{"compound": "AlMnPtRh", "space_group": "F-43m, No. 216", "method": "rSCAN", "calculated energy band gap [eV]": 0.00}
{"compound": "HfSSe", "space_group": "P3m1, No. 156", "system": "periodic 1/1 multilayer", "method": "r2SCAN+D3(BJ)", "highest zone-center phonon frequency of the computed cell [cm⁻¹]": 309.3}